Calculations on a (110)-oriented tetragonal Ba3P2SZn surface (P4/mmm) (13.2 Å thick film) with HSE06@PBE yield a calculated band gap of 1.09 eV.